DFT results

r2SCAN+rVV10 with independent particles and HSE06's gap run on Rb2CuP (rubidium copper phosphide) in Cmcm, gap: HSE06, wavelength: 589, thickness: 500 finished: IPA optical dielectric constant = 5.76
r2SCAN with independent particles and HSE06's gap run on GaTaO4 (gallium tantalum oxide) in Cmmm, gap: HSE06, wavelength: 589, thickness: 500 finished: IPA optical dielectric constant = 4.39
r2SCAN+rVV10 with independent particles and HSE06's gap run on Ba2LaInSe5 (barium lanthanum indium selenide) in Cmc2_1, gap: HSE06, wavelength: 589, thickness: 500 finished: IPA optical dielectric constant = 6.15
r2SCAN+D4 with independent particles and HSE06's gap run on TiGeTe2Se in Pnma, gap: HSE06, wavelength: 589, thickness: 500 finished: IPA optical dielectric constant = 19.32